First-principles data

When antimony replacing nickel in L12 Ni3Ge (4.17% Sb) is calculated with LDA, the density of states within about 0.4 eV of the Fermi energy is 0.640 states/eV per atom.

When Ti8Al2CN5 (P-3m1) is calculated with OFR2, the density of states within about 0.4 eV of the Fermi energy is 0.343 states/eV per atom.